Calculated properties

1. adsorbate-free Ir(111), surface Ir atom (bonded to 9 Ir, and to Cl of the adsorbate; level with the adsorbate-free surface's top heavy atom; one of 5 alike) beside reacted WCl6 (split into Cl5W (on Ir) and Cl (on Ir)), coverage 0.98 × 10¹⁴ cm⁻²: RPBE ΔSCF on r2SCAN+rVV10 geometries (remark: its lab check passed, but had no case like this; other products may be lower) binding energy of the Ir 4f7/2 photoemission line (zero at the Fermi level, calibrated using one measured line) 60.51 eV, XPS chemical shift of Ir 4f7/2 from the substrate component -0.30 eV